{"compound": "Cu₂ZnSiSe₃S", "space_group": "Pc, monoclinic", "method": "HSE06", "calculated energy band gap [eV]": 2.3}
{"compound": "NaGdGeO4", "space_group": "Pnma", "method": "r2SCAN+rVV10", "G-modulus [GPa]": 44, "E [GPa]": 113}
{"compound": "lithium strontium tin selenide (Li₂SrSnSe₄)", "space_group": "I-42m, tetragonal", "method": "HSE06", "calculated minimum direct band gap [eV]": 2.62}
{"compound": "cesium tin selenide (Cs₂Sn₂Se₅)", "space_group": "C2/c, monoclinic", "method": "r2SCAN+rVV10", "volume per atom [Å³/atom]": 33}